Computed values

| Crystal | Space group | System | Functional | net magnetic moment M per 1-atom cell at tensile strain ε = 12.5% [μ_B] |
|---|---|---|---|---|
| Ni (nickel) | Fm-3m | under [111] uniaxial tensile stress | DFT (PBEsol) | 0.64 |